Computed values

At the ωB97M-V without VV10//ωB97X-D3(BJ) level, gaseous ReF (name: rhenium monofluoride) (remark: a ground state's spin is unsure) shows a permanent dipole moment of 2.37 D. According to scalar-relativistic r2SCAN, an isolated Cr⁰–Nb⁰ atom pair (lowest electronic state found, positive if the Nb end is positive) has a dipole moment function μ(R) at R = 0.25 Å of 4.59 D, a dipole moment function μ(R) at R = 0.3 Å of 2.40 D, a dipole moment function μ(R) at R = 0.35 Å of 1.96 D, a dipole moment function μ(R) at R = 0.4 Å of 1.17 D, a dipole moment function μ(R) at R = 0.45 Å of -1.00 D and a dipole moment function μ(R) at R = 0.5 Å of -2.48 D. At the ωB97M-V without VV10//ωB97X-D3(BJ) level, gaseous SiMe(OMe)2 (name: dimethoxo(methyl)silicon) shows a permanent dipole moment of 1.44 D. At the ωB97M-V without VV10//ωB97X-D3(BJ) level, gaseous Zr(OMe)3(SMe) (name: (methanethiolato)trimethoxozirconium) shows a permanent dipole moment of 2.77 D. At the scalar-relativistic r2SCAN level, an isolated Y⁰–Nb⁰ atom pair (lowest electronic state found, positive if the Nb end is positive) (remark: the basis may hold a barely bound electron too tightly) shows a dipole moment function μ(R) at R = 0.35 Å of -1.09 D. At the scalar-relativistic r2SCAN level, an isolated Ca⁰–Ga⁰ atom pair (lowest electronic state found, positive if the Ga end is positive) shows a dipole moment function μ(R) at R = 1.8 Å of -1.23 D, a dipole moment function μ(R) at R = 2 Å of -2.14 D, a dipole moment function μ(R) at R = 2.2 Å of -3.17 D, a dipole moment function μ(R) at R = 2.4 Å of -3.98 D and a dipole moment function μ(R) at R = 2.6 Å of -4.55 D. According to ωB97M-V without VV10//ωB97X-D3(BJ), gaseous SnF4(CO) (name: carbonyltetrafluorotin) has a permanent dipole moment of 2.59 D. According to scalar-relativistic r2SCAN, an isolated pair of neutral Ne and Co atoms (lowest electronic state found, positive if the Co end is positive) has a dipole moment function μ(R) at R = 0.15 Å of 0.47 D, a dipole moment function μ(R) at R = 0.2 Å of 1.02 D, a dipole moment function μ(R) at R = 0.25 Å of 1.15 D, a dipole moment function μ(R) at R = 0.3 Å of 0.97 D, a dipole moment function μ(R) at R = 0.35 Å of 1.61 D and a dipole moment function μ(R) at R = 0.4 Å of 0.95 D. According to ωB97M-V without VV10//ωB97X-D3(BJ), gaseous SbH2(SiH3) (name: dihydrido(silyl)antimony) has a permanent dipole moment of 0.14 D. At the rev-vdW-DF2 level, gaseous Ru(C5H7O3)3 (C5H7O3 has SMILES COC(=O)C=C(C)[O-]) (from the crystal with space group P-1, 2 formula units per primitive cell, hypothetical packing copied from the Al analogue) shows a permanent dipole moment of 2.42 D and an average Ru–O bond length of 2.013 Å. According to ωB97M-V without VV10//ωB97X-D3(BJ), gaseous SH(OEt) (name: ethoxohydridosulfur) has a permanent dipole moment of 1.74 D. At the PBE0-D3(BJ) level, gaseous ReCl2 shows a permanent dipole moment of 0.00 D, a highest occupied molecular orbital eigenvalue, ε_HOMO of -7.20 eV, a computed ΔE_HOMO-LUMO of 3.53 eV, a ZPE of 5.3 kJ mol⁻¹, a S° at T = 298 K of 303 J/(mol K) and a strongest infrared absorption peak, harmonic wavenumber of 388 cm-1. According to ωB97M-V without VV10//ωB97X-D3(BJ), gaseous Mo(NtBu)2Me2 (name: bis(tert-butylimido)dimethylmolybdenum) has a permanent dipole moment of 1.30 D. At the ωB97X-D3(BJ) level, gaseous Mo(SiH2Cl)Cl3 shows a total dipole moment of 1.39 D. According to PBE0-D3(BJ), gaseous [TiBr4]2 has a permanent dipole moment of 0.00 D, a highest occupied molecular orbital eigenvalue, ε_HOMO of -8.63 eV, a computed ΔE_HOMO-LUMO of 4.98 eV, a ZPE of 22.8 kJ mol⁻¹, a S° at T = 298 K of 620 J/(mol K) and a strongest infrared absorption peak, harmonic wavenumber of 401 cm-1. At the ωB97M-V without VV10//ωB97X-D3(BJ) level, gaseous Mo(NtBu)2(OH)2 (name: bis(tert-butylimido)dihydroxomolybdenum) shows a permanent dipole moment of 2.26 D.